Computed values

When a surface Hf atom (bonded to 6 O, and to N of the adsorbate; 3.2 Å below the adsorbate-free surface's top heavy atom) beside intact adsorbed trimethyl(pyrrolidino)silane on amorphous HfO2 with 6.7 OH groups/nm² (adsorbed at an areal density of 0.84/nm²) is calculated with r2SCAN ΔSCF on r2SCAN+rVV10 geometries (remark: its lab check passed, but had no case like this; one small patch, and a learned potential made the glass; its calibration, in a metal, may not carry over; less sure for a transition metal in a compound), the BE(Hf 4f7/2) relative to E_vac of the surface prior to adsorption (single-line experimental calibration) is 20.81 eV.